monoclinic MgWO<sub>4</sub> [#12]
functional: r²SCAN+rVV10
heat of formation: -2.63 eV/atom
expt.: MgWO4 (monoclinic, P2/c): formation enthalpy -1535 kJ/mol (298 K)

triclinic Y<sub>4</sub>Ir<sub>4</sub>B<sub>7</sub> [#1]
functional: r2SCAN
atomic volume: 13.3 A^3/atom

monoclinic SnGeI<sub>4</sub> [#10]
functional: HSE06+D3
atomic volume: 36.3 A^3/atom

cubic MoTc<sub>2</sub>Si [#225]
functional: PBEsol
resistivity ρ at 300 K: 30.9 uOhm cm